Calculated properties

Within DFT-r2SCAN, bismuth substituting for tellurium (Bi_Te) (site 1 of 5) in monoclinic Zn7Se2Te5 (Cm) (sublattice concentration 1/15) is found to have a lattice parameter along the a axis of 7.331 Å, a lattice constant b of 4.232 Å, a c-axis lattice parameter of 24.46 Å, a mean dopant-site bond length (CN = 4) of 2.655 Å and a relative change in mean atomic volume of 0.336 %.